Simulation summary

compound; method; remark; transition-state Mo–I bond length for the bond being broken [Å]; ν‡ (magnitude of the imaginary frequency, fixed slab) [cm^-1]; total net Bader charge of the adsorbed species in the TS geometry [e]; ΔE_ZPE‡ for the forward reaction [eV]
MoI2(ads) → MoI(ads) + I(ads) on hexagonal MoSi2(10-11) (Si termination); rev-vdW-DF2; the surface itself rearranges; 3.02; 16; -0.23; -0.01
the reaction Mo(HI)(NH)* → Mo(NH)* + HI* on Mo/N-terminated β-Mo2N(001); rev-vdW-DF2; -; 3.19; 45; -0.41; -0.04